Calculated properties

## trititanium aluminide (#194), Ti randomly substituted for Al, 6.2 per 100 lattice sites, or 25% of the Al sites, atoms at rest, averaged over directions
r2SCAN + Kubo-Greenwood on PBEsol geometries results
remark: not checked against measurements; unreliable and perhaps mostly an artifact, as the method gives even the perfect crystal a sizable resistivity; the host has few or slow carriers, so it may be off severalfold
ρ$_{res}$: 154 μΩ-cm
ratio of residual resistivity ρ$_0$ to defect content: 25 μΩ cm per % of sites